Relaxed structures from a DFT study of Er on Mg's site in MgZn3Se4 (P-43m)

They can include metastable forms and reference structures, such as a clean host or a free molecule. Learned potentials proposed many of the starting structures, and made any amorphous part.

A periodic cell (ErMg5Se24Zn18, charge +1), relaxed in r2SCAN with forces of up to 0.23 eV/Å left:
48
Lattice="-5.7376 -5.7376 5.7376 -5.7376 5.7376 5.7376 -5.7376 0 -11.4751" pbc="T T T"
Se -10.012 -1.464 -7.198
Se -7.19 1.474 -7.224
Zn -8.531 -2.805 -5.771
Er -11.477 -5.718 -5.732
Mg -5.719 0.016 -5.747
Zn -8.549 2.832 -5.701
Se -7.177 -1.441 -4.271
Se -9.997 1.47 -4.275
Se -9.906 -4.168 -4.191
Se -13.022 4.183 -4.186
Zn -8.587 0.007 -2.875
Zn -2.913 -0.013 -2.934
Zn -11.479 -2.801 -2.823
Zn -11.422 2.833 -2.825
Se -15.657 -1.548 -1.553
Se -7.187 -4.251 -1.471
Se -4.27 -1.453 -1.489
Se -9.984 -1.438 -1.461
Se -12.933 1.464 -1.467
Se -7.2 1.483 -1.485
Se -9.992 4.279 -1.467
Zn -8.592 -2.862 -0.014
Mg -11.452 0.013 0.011
Mg -5.739 0.016 -0.028
Zn -8.599 2.861 -0.01
Se -10.006 -4.243 1.444
Se -7.203 -1.444 1.44
Se -7.21 4.283 1.448
Se -12.925 -1.459 1.464
Se -9.991 1.48 1.466
Se -4.262 1.475 1.45
Zn -5.708 -2.809 2.802
Zn -5.775 2.845 2.808
Zn -11.467 -2.872 2.863
Zn -14.282 -0.029 2.912
Zn -8.599 0.001 2.852
Zn -2.914 0.033 2.907
Zn -11.465 2.866 2.851
Se -7.281 -4.168 4.175
Se -10.015 -1.444 4.247
Se -7.203 1.479 4.258
Zn -8.652 -2.802 5.746
Mg -11.476 0.008 5.724
Mg -5.735 0.021 5.731
Zn -8.654 2.842 5.687
Se -7.188 -1.463 7.189
Se -10.007 1.467 7.2
Zn -8.554 0.031 8.556

A periodic cell (ErMg5Se24Zn18, charge -1), relaxed in r2SCAN with forces of up to 0.18 eV/Å left:
48
Lattice="-5.7376 -5.7376 5.7376 -5.7376 5.7376 5.7376 -5.7376 0 -11.4751" pbc="T T T"
Se -7.141 1.544 -7.216
Zn -9.212 -3.432 -6.299
Mg -11.418 0.073 -5.791
Mg -5.833 -0.042 -5.7
Zn -8.56 2.847 -5.709
Se -12.836 -1.509 -4.373
Se -7.295 -1.528 -4.322
Se -9.981 1.507 -4.254
Se -9.897 -4.229 -3.992
Zn -14.199 -0.004 -2.99
Zn -3.044 -0.029 -2.953
Zn -5.828 -2.791 -2.891
Zn -8.519 -0.012 -2.912
Zn -11.437 2.911 -2.877
Zn -5.73 2.866 -2.862
Zn -11.413 -2.75 -2.785
Se -15.611 -1.557 -1.599
Se -4.335 -1.454 -1.462
Se -12.857 1.444 -1.534
Se -7.201 1.493 -1.458
Se -7.193 -4.216 -1.39
Se -9.966 -1.363 -1.416
Se -10.015 4.27 -1.409
Mg -5.815 -0.028 0.049
Mg -11.463 0.056 0.048
Zn -8.615 2.853 0.018
Zn -8.575 -2.759 0.065
Se -10.08 -4.238 1.395
Se -4.285 1.537 1.381
Se -12.944 -1.434 1.498
Se -1.454 -1.435 1.451
Se -10.018 1.52 1.517
Se -7.235 4.302 1.471
Se -7.154 -1.51 1.553
Zn -8.558 -0.006 2.79
Zn -2.82 0.171 2.799
Zn -5.761 2.85 2.82
Zn -14.267 -0.034 3.033
Zn -5.171 -3.424 3.474
Se -7.482 -4.217 4.137
Se -10.054 -1.38 4.227
Se -4.181 -1.2 4.177
Se -7.212 1.515 4.249
Er -5.596 -5.501 5.585
Zn -8.682 -2.759 5.687
Zn -8.607 2.924 5.687
Mg -11.483 0.04 5.767
Se -9.908 1.444 7.137

A periodic cell (ErMg5Se24Zn18, charge -3), relaxed in r2SCAN with forces of up to 0.18 eV/Å left:
48
Lattice="-5.7376 -5.7376 5.7376 -5.7376 5.7376 5.7376 -5.7376 0 -11.4751" pbc="T T T"
Se -7.138 1.637 -7.136
Zn -9.303 -3.383 -6.337
Mg -5.875 -0.021 -5.715
Zn -8.635 2.902 -5.715
Se -12.755 4.008 -4.386
Se -7.249 -1.529 -4.267
Se -12.741 -1.418 -4.347
Se -9.944 1.395 -4.307
Se -9.859 -4.161 -3.956
Zn -8.501 -0.016 -2.893
Zn -3.084 0.031 -2.912
Zn -11.4 2.718 -2.871
Zn -5.801 -2.786 -2.815
Zn -11.399 -2.708 -2.737
Se -12.914 1.403 -1.484
Se -7.248 1.536 -1.477
Se -4.309 -1.446 -1.376
Se -10.078 4.246 -1.429
Se -7.201 -4.226 -1.345
Se -9.938 -1.329 -1.35
Zn -8.65 2.882 0.03
Zn -8.592 -2.786 0.117
Mg -5.851 0.044 0.056
Mg -11.498 0.052 0.092
Se -10.158 -4.219 1.415
Se -4.599 1.741 1.353
Se -7.17 -1.479 1.527
Se -13.01 -1.407 1.521
Se -10.044 1.537 1.529
Se -7.347 4.37 1.48
Zn -2.428 0.36 2.369
Zn -8.659 -0.073 2.817
Zn -11.477 -2.761 2.92
Zn -5.889 2.965 2.908
Zn -14.314 -0.009 3.055
Zn -5.216 -3.282 3.427
Se -3.93 -1.092 3.923
Se -7.509 -4.06 3.991
Se -7.245 1.431 4.229
Se -10.025 -1.43 4.262
Mg -5.555 -0.023 5.495
Er -5.831 -5.327 5.72
Mg -11.469 -0.05 5.732
Zn -8.605 2.782 5.72
Zn -7.998 -3.606 6.476
Se -9.965 1.387 7.169
Zn -8.5 -0.066 8.502
Se -9.983 -1.452 9.958

A periodic cell (ErMg5Se24Zn18, charge -2, atomic moments summing to 0.6 μB), relaxed in r2SCAN with forces of up to 0.19 eV/Å left:
48
Lattice="-5.7376 -5.7376 5.7376 -5.7376 5.7376 5.7376 -5.7376 0 -11.4751" pbc="T T T"
Se -9.835 -1.169 -7.317
Se -7.175 1.607 -7.213
Zn -9.286 -3.456 -6.298
Mg -5.887 -0.024 -5.735
Zn -8.603 2.915 -5.707
Se -7.284 -1.517 -4.295
Se -12.775 -1.403 -4.288
Se -9.975 1.505 -4.258
Se -12.915 4.233 -4.282
Se -9.895 -4.204 -3.967
Zn -3.082 -0.064 -3.026
Zn -5.828 -2.795 -2.867
Zn -14.253 -0.004 -2.941
Zn -8.516 -0.002 -2.899
Zn -11.444 2.869 -2.859
Zn -11.384 -2.709 -2.75
Se -12.89 1.447 -1.491
Se -7.203 1.524 -1.485
Se -7.182 -4.235 -1.371
Se -4.321 -1.448 -1.448
Se -9.931 -1.345 -1.363
Se -10.037 4.266 -1.402
Mg -5.831 0.004 0.019
Zn -8.636 2.824 0.02
Zn -8.565 -2.796 0.102
Mg -11.474 0.062 0.069
Se -10.143 -4.236 1.374
Se -4.395 1.562 1.419
Se -7.254 4.293 1.43
Se -7.153 -1.474 1.527
Se -12.951 -1.417 1.515
Se -10.027 1.511 1.543
Zn -2.767 0.24 2.694
Zn -8.626 -0.078 2.846
Zn -11.413 -2.779 2.919
Zn -5.808 2.91 2.875
Zn -14.285 -0.023 3.037
Zn -5.191 -3.359 3.432
Se -7.503 -4.154 3.891
Se -7.232 1.495 4.247
Se -9.952 -1.48 4.317
Mg -5.647 0.076 5.641
Er -5.81 -5.339 5.652
Mg -11.426 -0.026 5.71
Zn -8.598 2.889 5.703
Zn -8.073 -3.379 6.18
Se -9.928 1.435 7.137
Se -9.973 -1.473 9.951

A periodic cell (ErMg5Se24Zn18, atomic moments summing to 0.6 μB), relaxed in r2SCAN with forces of up to 0.22 eV/Å left:
48
Lattice="-5.7376 -5.7376 5.7376 -5.7376 5.7376 5.7376 -5.7376 0 -11.4751" pbc="T T T"
Se -7.136 1.407 -7.246
Zn -8.554 -2.83 -5.789
Mg -5.692 -0.033 -5.759
Zn -8.517 2.691 -5.689
Se -7.176 -1.446 -4.268
Se -9.992 1.405 -4.25
Se -9.9 -4.121 -4.139
Zn -2.898 -0.006 -2.945
Zn -11.403 2.907 -2.917
Zn -5.736 2.862 -2.888
Zn -11.551 -2.754 -2.85
Zn -8.586 -0.024 -2.849
Zn -14.638 0.221 -2.572
Se -7.168 -4.249 -1.47
Se -4.243 -1.461 -1.525
Se -7.192 1.474 -1.484
Se -12.853 1.555 -1.484
Se -9.94 4.278 -1.491
Se -9.998 -1.455 -1.45
Mg -5.732 -0.028 -0.062
Zn -8.594 -2.868 -0.017
Mg -11.461 0.034 -0.016
Zn -8.582 2.865 -0.009
Se -10.011 -4.256 1.427
Se -12.933 -1.477 1.426
Se -7.213 -1.445 1.433
Se -4.24 1.402 1.391
Se -9.991 1.48 1.456
Se -7.172 4.262 1.464
Zn -5.695 -2.832 2.809
Zn -8.637 -0.028 2.846
Zn -2.825 -0.025 2.819
Zn -5.788 2.688 2.776
Zn -11.457 2.872 2.843
Zn -14.257 -0.008 2.888
Se -7.339 -4.119 4.162
Se -4.255 -1.445 4.246
Se -4.194 3.871 4.19
Se -10.041 -1.46 4.253
Se -7.227 1.399 4.251
Mg -11.454 0.027 5.739
Zn -8.554 2.901 5.668
Zn -8.637 -2.756 5.81
Mg -5.765 -0.043 5.765
Se -9.988 1.554 7.122
Se -7.108 4.315 7.107
Se -7.317 -1.35 7.31
Er -11.168 0.182 11.164

A periodic cell (ErMg5Se24Zn18, charge -1), relaxed in r2SCAN with forces of up to 0.17 eV/Å left:
48
Lattice="-5.7376 -5.7376 5.7376 -5.7376 5.7376 5.7376 -5.7376 0 -11.4751" pbc="T T T"
Se -7.183 1.6 -7.202
Zn -9.393 -3.454 -6.469
Mg -5.902 -0.008 -5.689
Zn -8.615 2.896 -5.698
Se -7.343 -1.486 -4.291
Se -10.018 1.546 -4.231
Se -9.954 -4.181 -4.023
Zn -3.123 -0.023 -2.959
Zn -5.888 -2.777 -2.885
Zn -8.558 0.024 -2.878
Zn -11.489 2.944 -2.862
Zn -11.437 -2.719 -2.777
Zn -5.794 2.904 -2.847
Se -12.93 1.488 -1.531
Se -7.266 -4.195 -1.391
Se -4.395 -1.44 -1.45
Se -10.005 -1.331 -1.379
Se -7.243 1.527 -1.423
Se -10.078 4.304 -1.389
Zn -8.679 2.883 0.031
Zn -8.62 -2.759 0.092
Mg -5.847 0 0.07
Mg -11.536 0.093 0.055
Se -10.148 -4.207 1.41
Se -1.487 -1.394 1.449
Se -4.338 1.577 1.403
Se -13.005 -1.397 1.518
Se -10.064 1.533 1.529
Se -7.292 4.332 1.479
Se -7.171 -1.509 1.599
Zn -8.604 0.02 2.825
Zn -2.831 0.227 2.795
Zn -5.818 2.891 2.837
Zn -14.365 0.005 3.023
Zn -5.409 -3.205 3.322
Se -7.591 -4.187 4.14
Se -10.115 -1.342 4.241
Se -4.203 -1.132 4.185
Se -7.256 1.544 4.266
Er -5.672 -5.442 5.553
Zn -8.751 -2.714 5.707
Mg -5.715 0.115 5.707
Zn -8.653 2.956 5.705
Mg -11.547 0.08 5.77
Se -7.148 -1.473 7.108
Se -9.966 1.478 7.136
Zn -8.513 0.025 8.486
Se -9.933 -1.517 9.884

A periodic cell (ErMg5Se24Zn18, charge -1), relaxed in r2SCAN with forces of up to 0.19 eV/Å left:
48
Lattice="-5.7376 -5.7376 5.7376 -5.7376 5.7376 5.7376 -5.7376 0 -11.4751" pbc="T T T"
Se -7.122 1.425 -7.287
Zn -8.467 -2.754 -5.883
Mg -11.467 0.027 -5.707
Mg -5.684 0.019 -5.712
Zn -8.479 2.779 -5.734
Er -11.265 5.646 -5.502
Se -7.167 -1.417 -4.259
Se -9.93 1.434 -4.29
Se -9.909 -3.876 -4.248
Zn -10.673 3.683 -3.538
Zn -11.492 -2.703 -2.813
Zn -8.585 -0.008 -2.842
Zn -2.901 -0.024 -2.847
Zn -14.299 0.101 -2.85
Zn -5.721 2.862 -2.836
Se -7.345 -4.362 -1.578
Se -15.608 -1.58 -1.568
Se -12.902 1.548 -1.552
Se -4.346 -1.497 -1.502
Se -9.998 -1.398 -1.393
Se -7.193 1.469 -1.429
Se -9.947 4.188 -1.196
Zn -8.584 -2.915 -0.05
Mg -5.755 -0.031 0.007
Mg -11.546 0.097 -0.028
Zn -8.566 2.798 0.151
Se -12.851 -1.506 1.442
Se -9.98 -4.248 1.503
Se -1.705 -1.565 1.477
Se -7.228 -1.494 1.472
Se -10.023 1.411 1.538
Se -4.31 1.473 1.455
Se -7.184 4.265 1.547
Zn -14.735 -0.267 2.551
Zn -2.923 0.02 2.848
Zn -5.748 -2.87 2.868
Zn -8.633 -0.059 2.893
Zn -11.564 2.799 2.877
Zn -5.759 2.83 2.89
Se -4.311 -1.422 4.242
Se -7.228 -4.272 4.294
Se -10.026 -1.476 4.327
Se -7.234 1.442 4.28
Mg -11.597 0.011 5.688
Zn -8.734 2.81 5.686
Zn -8.619 -2.862 5.772
Se -7.237 -1.418 7.202
Se -10.097 1.423 7.191

A periodic cell (ErMg5Se24Zn18, atomic moments summing to 0.6 μB), relaxed in r2SCAN with forces of up to 0.13 eV/Å left:
48
Lattice="-5.7376 -5.7376 5.7376 -5.7376 5.7376 5.7376 -5.7376 0 -11.4751" pbc="T T T"
Se -7.128 1.407 -7.235
Zn -8.564 -2.828 -5.782
Mg -11.51 -0.051 -5.687
Mg -5.698 -0.037 -5.742
Zn -8.522 2.698 -5.693
Se -7.185 -1.442 -4.254
Se -12.861 4.316 -4.349
Se -9.93 -4.133 -4.159
Se -9.993 1.407 -4.242
Zn -11.56 -2.745 -2.859
Zn -2.887 0 -2.928
Zn -11.417 2.899 -2.915
Zn -5.739 2.866 -2.877
Zn -8.593 -0.016 -2.835
Zn -14.686 0.285 -2.519
Se -7.178 -4.253 -1.461
Se -4.243 -1.462 -1.515
Se -7.196 1.477 -1.476
Se -12.85 1.558 -1.461
Se -9.954 4.279 -1.485
Se -10.012 -1.458 -1.444
Er -16.94 0.143 -0.268
Mg -5.736 -0.032 -0.058
Zn -8.603 -2.868 -0.011
Mg -11.468 0.02 0.003
Zn -8.588 2.868 -0.006
Se -10.01 -4.256 1.442
Se -12.948 -1.477 1.44
Se -7.227 -1.432 1.433
Se -4.25 1.407 1.388
Se -9.999 1.483 1.462
Se -7.175 4.257 1.473
Zn -5.712 -2.799 2.818
Zn -2.83 0.007 2.824
Zn -5.797 2.683 2.793
Zn -14.286 0.005 2.894
Zn -8.639 -0.011 2.852
Zn -11.465 2.871 2.852
Se -7.309 -4.134 4.186
Se -4.22 3.886 4.213
Se -10.037 -1.459 4.261
Se -4.256 -1.429 4.256
Se -7.232 1.395 4.27
Mg -11.459 0.016 5.749
Zn -8.561 2.896 5.685
Zn -8.623 -2.755 5.812
Se -10.015 1.567 7.134
Se -7.327 -1.34 7.317

A periodic cell (ErMg11Se48Zn36, charge +1), relaxed in r2SCAN:
96
Lattice="5.7376 11.4751 5.7376 5.7376 5.7376 -11.4751 -5.7376 11.4751 -5.7376" pbc="T T T"
Er 0.005 17.211 -17.199
Zn 2.88 11.467 -14.33
Zn 0.04 14.296 -14.279
Se 1.477 15.746 -12.925
Mg 0.005 11.477 -11.471
Zn -2.86 14.35 -11.473
Zn 2.876 14.335 -11.461
Mg -0.002 17.211 -11.461
Zn 2.867 20.078 -11.46
Mg 5.741 22.946 -11.47
Zn 2.827 8.662 -11.43
Se 4.27 10.025 -9.997
Se 1.47 12.942 -10.008
Se -1.469 15.743 -10.003
Se 4.27 15.741 -10.006
Se 1.467 18.679 -10.004
Se 4.271 21.483 -10.003
Zn -2.81 11.514 -8.655
Zn 8.556 17.183 -8.653
Zn -0.001 8.612 -8.595
Zn 2.86 11.488 -8.597
Zn 0.014 14.349 -8.617
Zn 5.724 14.334 -8.612
Zn 2.868 17.206 -8.613
Zn 5.727 20.076 -8.603
Zn 2.864 22.94 -8.608
Zn 2.816 5.777 -8.543
Zn 5.7 8.66 -8.547
Se 4.266 7.211 -7.186
Se 1.472 10.005 -7.207
Se 7.209 10.019 -7.186
Se -1.449 12.949 -7.209
Se 4.268 12.943 -7.204
Se 1.474 15.739 -7.212
Se 7.195 15.741 -7.208
Se 4.269 18.674 -7.208
Se 1.467 21.479 -7.207
Se 7.199 21.486 -7.207
Se 4.263 24.406 -7.192
Zn 8.552 14.292 -5.768
Zn -2.809 14.398 -5.775
Mg 0.012 17.213 -5.754
Zn 2.874 20.081 -5.753
Mg 0.002 5.739 -5.73
Zn -2.807 8.56 -5.697
Zn 2.857 8.611 -5.723
Mg 0.014 11.474 -5.739
Mg 5.72 11.475 -5.725
Zn 2.867 14.339 -5.74
Mg 5.73 17.211 -5.734
Se 1.467 7.205 -4.267
Se -1.451 10.008 -4.26
Se 4.262 10 -4.263
Se 1.471 12.941 -4.27
Se 7.189 12.936 -4.256
Se 4.266 15.742 -4.269
Se -1.449 15.757 -4.266
Se 1.48 18.673 -4.284
Se 7.198 18.685 -4.262
Se 4.281 21.476 -4.279
Se -4.19 13.031 -4.189
Se 9.929 15.668 -4.183
Zn 0.044 2.925 -2.909
Zn 2.878 5.751 -2.877
Zn 0.013 8.597 -2.861
Zn 5.734 8.602 -2.87
Zn 2.861 11.467 -2.869
Zn 0.014 14.341 -2.87
Zn 5.72 14.343 -2.863
Zn 2.866 17.203 -2.871
Zn -0.032 20.032 -2.921
Zn -2.814 11.446 -2.813
Se 1.477 4.288 -1.467
Se -1.468 7.209 -1.467
Se 4.271 7.206 -1.469
Se 1.468 10.003 -1.467
Se 4.265 12.936 -1.467
Se -1.454 12.952 -1.454
Se 1.471 15.746 -1.466
Se 7.193 15.738 -1.454
Se -1.47 18.673 -1.47
Se 4.281 18.669 -1.472
Se 1.549 21.409 -1.541
Mg 0.001 5.752 0.002
Zn 2.863 8.596 -0.012
Mg 0.002 11.465 0.003
Mg 5.739 11.473 -0.006
Zn 2.87 14.339 -0.009
Se 1.47 7.208 1.471
Se 4.264 10.004 1.459
Se 7.211 12.947 1.463
Se 1.459 12.951 1.46
Se 4.265 15.749 1.463
Se 1.477 18.677 1.479
Zn 2.859 5.73 2.86
Se 4.203 13.02 4.204

A periodic cell (ErMg5Se24Zn18, charge +1), relaxed in HSE06:
48
Lattice="-5.7376 -5.7376 5.7376 -5.7376 5.7376 5.7376 -5.7376 0 -11.4751" pbc="T T T"
Se -7.181 1.465 -7.218
Zn -8.538 -2.804 -5.766
Mg -5.716 0.011 -5.747
Zn -8.55 2.832 -5.71
Se -7.174 -1.438 -4.273
Se -9.997 1.468 -4.28
Se -9.912 -4.176 -4.193
Zn -14.289 0.036 -2.919
Zn -8.588 0.01 -2.874
Zn -2.916 -0.02 -2.936
Zn -11.481 -2.802 -2.823
Zn -11.426 2.828 -2.827
Se -7.181 -4.245 -1.464
Se -4.267 -1.455 -1.477
Se -9.99 -1.434 -1.459
Se -12.93 1.46 -1.454
Se -7.197 1.484 -1.483
Se -9.995 4.279 -1.47
Zn -8.594 -2.855 -0.012
Mg -11.452 0.01 0.016
Mg -5.742 0.014 -0.033
Zn -8.597 2.864 -0.011
Se -10.009 -4.245 1.442
Se -7.201 -1.435 1.44
Se -4.266 1.463 1.438
Se -7.2 4.279 1.449
Se -12.928 -1.458 1.46
Se -9.995 1.483 1.462
Zn -5.71 -2.804 2.803
Zn -5.77 2.832 2.809
Zn -11.467 -2.864 2.864
Zn -14.278 -0.022 2.915
Zn -8.603 0.009 2.852
Zn -2.911 0.038 2.904
Zn -11.461 2.873 2.852
Se -7.281 -4.178 4.174
Se -4.276 -1.459 4.277
Se -10.017 -1.437 4.253
Se -7.197 1.469 4.26
Er -5.738 -5.72 5.739
Zn -8.655 -2.805 5.745
Mg -11.479 0.009 5.726
Mg -5.732 0.021 5.729
Zn -8.648 2.831 5.689
Se -7.185 -1.459 7.183
Se -10.015 1.463 7.2
Se -7.28 4.189 7.281
Se -9.927 -1.539 9.921

A periodic cell (ErMg5Se24Zn18, net moment 1 μB), relaxed in HSE06:
48
Lattice="-5.7376 -5.7376 5.7376 -5.7376 5.7376 5.7376 -5.7376 0 -11.4751" pbc="T T T"
Se -7.129 1.397 -7.245
Zn -8.556 -2.837 -5.785
Mg -5.686 -0.033 -5.757
Zn -8.516 2.689 -5.697
Se -7.174 -1.442 -4.276
Se -9.994 1.397 -4.259
Se -9.912 -4.127 -4.14
Zn -11.561 -2.753 -2.857
Zn -2.893 -0.004 -2.941
Zn -11.404 2.9 -2.926
Zn -8.59 -0.026 -2.848
Zn -14.646 0.25 -2.561
Se -7.166 -4.249 -1.471
Se -4.242 -1.461 -1.517
Se -7.188 1.471 -1.488
Se -12.844 1.551 -1.475
Se -9.948 4.276 -1.49
Se -10.008 -1.456 -1.449
Mg -5.733 -0.028 -0.066
Zn -8.592 -2.86 -0.019
Mg -11.461 0.028 -0.012
Zn -8.575 2.866 -0.013
Se -10.009 -4.254 1.426
Se -12.935 -1.473 1.421
Se -7.203 -1.441 1.431
Se -4.242 1.399 1.381
Se -9.989 1.476 1.449
Se -7.166 4.262 1.462
Zn -11.473 -2.866 2.848
Zn -5.693 -2.832 2.813
Zn -8.632 -0.028 2.846
Zn -2.832 -0.02 2.82
Zn -5.787 2.685 2.777
Zn -11.453 2.874 2.837
Zn -14.265 -0.005 2.888
Se -7.331 -4.127 4.168
Se -4.194 3.892 4.188
Se -10.039 -1.457 4.259
Se -4.256 -1.44 4.255
Se -7.221 1.391 4.256
Mg -11.457 0.022 5.736
Zn -8.546 2.896 5.671
Zn -8.626 -2.754 5.812
Mg -5.768 -0.048 5.768
Se -9.996 1.548 7.115
Se -7.108 4.316 7.11
Se -7.316 -1.339 7.307
Er -11.187 0.164 11.187

A periodic cell (ErMg5Se24Zn18, charge -1), relaxed in HSE06:
48
Lattice="-5.7376 -5.7376 5.7376 -5.7376 5.7376 5.7376 -5.7376 0 -11.4751" pbc="T T T"
Se -7.135 1.534 -7.212
Zn -9.193 -3.412 -6.29
Mg -11.422 0.08 -5.787
Mg -5.84 -0.046 -5.69
Zn -8.558 2.845 -5.714
Se -7.314 -1.541 -4.338
Se -9.98 1.504 -4.253
Se -9.889 -4.23 -3.993
Zn -14.204 -0.003 -2.982
Zn -3.044 -0.04 -2.962
Zn -5.833 -2.788 -2.899
Zn -8.517 -0.016 -2.91
Zn -11.433 2.919 -2.877
Zn -11.417 -2.752 -2.786
Se -4.344 -1.451 -1.456
Se -12.847 1.443 -1.531
Se -7.194 1.492 -1.458
Se -7.191 -4.213 -1.39
Se -9.97 -1.361 -1.414
Se -10.022 4.276 -1.397
Zn -8.619 2.844 0.017
Zn -8.57 -2.756 0.073
Mg -5.824 -0.032 0.053
Mg -11.46 0.055 0.052
Se -10.081 -4.236 1.393
Se -1.449 -1.424 1.449
Se -4.29 1.531 1.37
Se -12.942 -1.433 1.489
Se -10.024 1.516 1.518
Se -7.228 4.292 1.465
Se -7.135 -1.523 1.57
Zn -8.557 -0.009 2.787
Zn -2.818 0.176 2.792
Zn -5.762 2.839 2.821
Zn -11.467 -2.86 2.876
Zn -14.262 -0.041 3.037
Zn -5.175 -3.407 3.455
Se -7.477 -4.221 4.126
Se -10.055 -1.37 4.233
Se -4.186 -1.194 4.183
Se -7.217 1.505 4.253
Er -5.6 -5.494 5.59
Zn -8.678 -2.761 5.681
Zn -8.603 2.93 5.687
Mg -11.488 0.041 5.766
Se -7.1 -1.501 7.101
Se -9.906 1.439 7.126
Se -9.887 -1.553 9.884

A periodic cell (ErMg5Se24Zn18, charge -3), relaxed in HSE06:
48
Lattice="-5.7376 -5.7376 5.7376 -5.7376 5.7376 5.7376 -5.7376 0 -11.4751" pbc="T T T"
Se -7.137 1.631 -7.131
Zn -9.28 -3.359 -6.324
Mg -5.878 -0.026 -5.708
Zn -8.641 2.909 -5.716
Se -12.738 -1.401 -4.357
Se -12.742 4.013 -4.394
Se -7.267 -1.547 -4.291
Se -9.944 1.389 -4.31
Se -9.861 -4.161 -3.959
Zn -14.239 -0.061 -2.966
Zn -8.501 -0.027 -2.896
Zn -3.085 0.032 -2.905
Zn -11.397 2.717 -2.868
Zn -5.808 -2.783 -2.824
Zn -11.407 -2.702 -2.743
Se -12.907 1.399 -1.474
Se -7.239 1.53 -1.483
Se -4.321 -1.445 -1.372
Se -10.077 4.248 -1.419
Se -7.194 -4.224 -1.34
Se -9.941 -1.327 -1.347
Zn -8.645 2.866 0.032
Zn -8.591 -2.787 0.121
Mg -11.495 0.048 0.099
Mg -5.864 0.031 0.056
Se -4.611 1.733 1.336
Se -10.156 -4.224 1.412
Se -7.157 -1.492 1.543
Se -13.002 -1.411 1.519
Se -10.049 1.532 1.53
Se -7.342 4.37 1.479
Zn -2.418 0.362 2.364
Zn -8.661 -0.082 2.818
Zn -11.463 -2.763 2.924
Zn -5.888 2.956 2.91
Zn -14.306 -0.01 3.058
Zn -5.217 -3.275 3.42
Se -3.931 -1.088 3.916
Se -7.511 -4.044 3.993
Se -7.254 1.426 4.231
Se -10.002 -1.449 4.285
Mg -5.555 -0.015 5.488
Er -5.837 -5.312 5.72
Mg -11.465 -0.058 5.727
Zn -8.609 2.791 5.721
Zn -8.025 -3.57 6.456
Se -9.969 1.381 7.164
Se -10 -1.439 9.966

A periodic cell (ErMg5Se24Zn18, charge -2, net moment 1 μB), relaxed in HSE06:
48
Lattice="-5.7376 -5.7376 5.7376 -5.7376 5.7376 5.7376 -5.7376 0 -11.4751" pbc="T T T"
Se -9.848 -1.164 -7.298
Se -7.165 1.589 -7.219
Zn -9.26 -3.431 -6.279
Mg -5.891 -0.028 -5.724
Zn -8.602 2.898 -5.719
Se -7.302 -1.531 -4.313
Se -12.784 -1.387 -4.286
Se -9.975 1.499 -4.257
Se -12.914 4.238 -4.286
Se -9.889 -4.217 -3.971
Zn -3.075 -0.06 -3.026
Zn -5.83 -2.79 -2.876
Zn -14.265 0.01 -2.925
Zn -8.514 -0.004 -2.9
Zn -11.442 2.87 -2.858
Zn -11.386 -2.713 -2.766
Se -12.879 1.448 -1.478
Se -7.199 1.525 -1.484
Se -7.179 -4.226 -1.367
Se -4.325 -1.446 -1.445
Se -9.94 -1.339 -1.368
Se -10.045 4.274 -1.396
Mg -5.842 -0.007 0.016
Zn -8.634 2.83 0.018
Zn -8.559 -2.777 0.105
Mg -11.472 0.058 0.078
Se -10.135 -4.232 1.365
Se -4.396 1.544 1.41
Se -7.242 4.295 1.427
Se -7.134 -1.481 1.548
Se -12.95 -1.431 1.506
Se -10.029 1.513 1.538
Zn -2.773 0.222 2.702
Zn -8.632 -0.084 2.845
Zn -11.406 -2.785 2.921
Zn -5.799 2.905 2.875
Zn -14.272 -0.03 3.04
Zn -5.183 -3.35 3.424
Se -7.496 -4.139 3.891
Se -7.238 1.488 4.24
Se -9.94 -1.495 4.33
Mg -5.659 0.088 5.649
Er -5.814 -5.334 5.651
Mg -11.428 -0.034 5.697
Zn -8.605 2.885 5.701
Zn -8.095 -3.341 6.16
Se -9.94 1.424 7.126
Se -9.983 -1.464 9.963

A periodic cell (ErMg5Se24Zn18, charge +1), relaxed in DD-RSH-CAM with forces of up to 0.12 eV/Å left:
48
Lattice="-5.7376 -5.7376 5.7376 -5.7376 5.7376 5.7376 -5.7376 0 -11.4751" pbc="T T T"
Se -7.168 1.453 -7.214
Zn -8.535 -2.801 -5.766
Er -11.47 -5.723 -5.739
Mg -5.713 0.009 -5.747
Zn -8.547 2.828 -5.715
Se -7.165 -1.429 -4.279
Se -10.002 1.464 -4.285
Se -9.909 -4.177 -4.191
Zn -14.285 0.035 -2.922
Zn -8.587 0.011 -2.873
Zn -2.922 -0.017 -2.941
Zn -11.48 -2.799 -2.82
Zn -11.43 2.821 -2.823
Se -7.171 -4.248 -1.456
Se -9.996 -1.425 -1.45
Se -4.27 -1.448 -1.468
Se -7.192 1.481 -1.476
Se -10.004 4.283 -1.468
Se -12.926 1.447 -1.441
Zn -8.593 -2.854 -0.012
Mg -11.452 0.009 0.02
Mg -5.743 0.014 -0.036
Zn -8.597 2.867 -0.01
Se -10.019 -4.246 1.432
Se -7.194 -1.426 1.432
Se -4.272 1.451 1.426
Se -7.191 4.286 1.447
Se -12.926 -1.454 1.451
Se -10.001 1.478 1.455
Zn -5.711 -2.802 2.8
Zn -5.766 2.829 2.807
Zn -11.468 -2.862 2.864
Zn -14.273 -0.021 2.919
Zn -8.603 0.011 2.852
Zn -2.917 0.04 2.91
Zn -11.459 2.875 2.853
Se -7.284 -4.178 4.171
Se -4.288 -1.454 4.287
Se -10.025 -1.428 4.259
Se -7.191 1.464 4.265
Zn -8.658 -2.803 5.745
Mg -11.48 0.007 5.726
Mg -5.731 0.025 5.729
Zn -8.653 2.825 5.691
Se -7.173 -1.454 7.172
Se -10.026 1.45 7.196
Se -7.285 4.189 7.284
Se -9.929 -1.534 9.924
